Simulation summary

At the r2SCAN+U level, hexagonal Na5V3F12 in P-62m shows a plasma energy of 0.63 eV, a √⟨v_F²⟩ of 0.80 ×10⁵ m/s, a ρ0λ product of 101 ×10⁻¹⁶ Ω m², a minimum plasma frequency of 0.01 eV, a Drude plasma energy (maximum over directions) of 1.10 eV and a product of bulk resistivity and mean free path (ρ0λ) along the optimal axis of 33.6 ×10⁻¹⁶ Ω m².